First-principles data

compound  symmetry  theory  magnetization M [μB/atom]
LiPd3In4  R-3m  r2SCAN  0.00
Bi4Sb3Te  R3m  r2SCAN+rVV10  0.00
Cs2TiO3  Cmcm  r2SCAN+rVV10  0.00
Ta2Zn3O8  No. 15  r2SCAN0  0.00